Computed values

interstitial hydrogen close to the interface of a-HfO2 on 1L WSe2, 5.3 Å deep in the amorphous HfO2 measured from interface #1, number of bonds: 1 to O for charge +1 e, 3 to Hf for charge -1 e by HSE06+D3(BJ) (remark: one site in one model; shallow levels aren't counted; its depth differs with its charge) => equilibrium charge state at E_F = E_VBM of monolayer WSe2 1 e, charge state with the lowest formation energy for E_F at the CBM of ML WSe2 -1 e